Simulation summary

At the Boltzmann equation in r2SCAN, with Tm's mass set to 45 level, Tm₂Ca₃Ge₃O₁₂ (Ia3̄d, #230) (temperature: 300, grain: 20, mass of: Tm, mass: 45.0) shows a mean phonon Γ/ω at 300 K (r2SCAN BTE, atomic mass of one species altered) of 1.80 % and a four-phonon scattering fraction for heat-carrying modes at 300 K from the Boltzmann transport equation with r2SCAN and an altered atomic mass for one element of 6.7 %.
According to Boltzmann equation in r2SCAN+rVV10, with Hg's mass set to 112.4, Sn₂ZnHgAs₄ (I4̄, #82) (temperature: 300, mass of: Hg, mass: 112.4) has a mean phonon Γ/ω at 300 K (r2SCAN BTE, atomic mass of one species altered) of 1.80 %, a wave-like tunneling fraction of the lattice thermal conductivity at 300 K from the Boltzmann transport equation in r2SCAN with the mass of one element altered of 1.83 %, a four-phonon scattering fraction for heat-carrying modes at 300 K from the Boltzmann transport equation with r2SCAN and an altered atomic mass for one element of 23.6 % and a phonon mean free path at 50% cumulative lattice thermal conductivity at 300 K (BTE, r2SCAN, one element's mass changed) of 175.5 nm.